formula & theory & remark & result \\
\hline
Ge0.32Sb0.29Te0.29Se0.1 glass & r2SCAN+rVV10 & a learned potential made the glass & density ρ 5.63 g/cm3 \\
Zr0.67Ti0.21Hf0.12Ox glass & r2SCAN & a learned potential made the glass & DC dielectric constant 23.623 \\